Computed values

4H-silicon carbide, interstitial H atom adjacent to C-site Cl, 4H host, defect charge -1, C1 with pseudo-Cs symmetry | HSE06 at r2SCAN's lattice | minimum H-Si bond distance at the defect site 1.492 Å
β-silicon nitride, interstitial H atom adjacent to a N vacancy defect, Cs geometry, charge q = -3 | RPBE at r2SCAN's lattice | hydrogen–silicon bond distance in the defect center 1.581 Å
α-quartz SiO2 [P3221], Hf on Si's site next to interstitial H, charge -1, C1 symmetry | HSE06 at r2SCAN's lattice | H–Si bond length at the defect (72-site supercell, single k-point) 1.750 Å
diamond cubic silicon [Fd-3m, no. 227], interstitial H atom adjacent to substitutional Sn, Cs geometry, charge q = +1 | HSE06 at r2SCAN's lattice | H–Si bond length at the defect (64-site supercell, single k-point) 1.527 Å